DFT results

At the HISS level, Ta<sub>2</sub>BSe<sub>2</sub> (R-3m) shows a density of states within about 0.2 eV of the Fermi level of 0.231 states/eV per atom.

At the SCAN+rVV10 level, a RhAl<sub>8</sub>(100) slab (I4/mmm) (t<sub>film</sub> = 16.8 Å) shows a density of states within about 0.2 eV of the Fermi level of 0.435 states/eV per atom.

According to r²SCAN+rVV10, a LaScNiP<sub>2</sub>(10-10) slab (P6<sub>3</sub>mc) (t<sub>film</sub> = 10.4 Å) has a density of states within about 0.2 eV of the Fermi level of 0.486 states/eV per atom.

According to DFT-LDA, Ti2N (P-31m) has a density of states within about 0.2 eV of the Fermi level of 0.854 states/eV per atom.